DFT (PBEsol) gives MgGeZnO<sub>3</sub> [P3m1] a formation energy of -1.6 eV per atom.